bare Ru(0001), reaction [C6H6N]* + Ru(C6H6)(chd) → [C6H6N]Ru(C6H6)* + chd (Ru(C6H6)(chd) = (benzene)(1,3-cyclohexadiene)ruthenium) at a full inhibitor layer of aniline (bound by aniline → C6H6N* + ½ H2; 1.9 per nm²), 1.57 nm² cell, gas at 10 Pa by transition-state theory on optB88-vdW//r2SCAN+rVV10 (remark: not checked against measurements; from a constrained structure, not a true saddle; the true top may be higher; with estimated vibrations) → log10 of the surface reaction rate constant relative to the adsorbed state, k in s⁻¹, T = 250 °C -0.2
a-SiO2 slab with 4.1 surface OH per nm², tricarbonyl(2,3-dimethylbutadiene)ruthenium adsorbed on a full inhibitor layer of (dimethylamino)trimethylsilane (bound by SiMe3(NMe2) + H* → SiC3H9* + C2H7N; 2.8 per nm²), 1.45 nm² cell by HSE06-D3(BJ)//r2SCAN+rVV10 (remark: not checked against measurements; one patch of a glass that a learned potential made; the slab has a lower form) → molecular adsorption energy (negative if bound) -0.61 eV
Mo(CO)2 adsorbed on Mo(110) with a precoverage of 8.9 CO nm⁻², 1.12 nm² cell by RPBE//rev-vdW-DF2 (remark: the same calculation in rev-vdW-DF2 missed its lab check on clean surfaces; an adsorbed state may be short-lived) → formation energy relative to Mo(s), CH4(g), H2O(g) and H2(g) 4.86 eV, adsorption energy penalty vs. the clean surface (positive = weaker binding) 1.84 eV
TiSi2 (titanium disilicide) (Fddd), Ge_Si, with a the shortest axis and c the longest by LAK + defect scattering theory (remark: not checked against measurements) → direction-averaged residual resistivity per atomic percent in the dilute limit 0.261 μΩ cm per at.%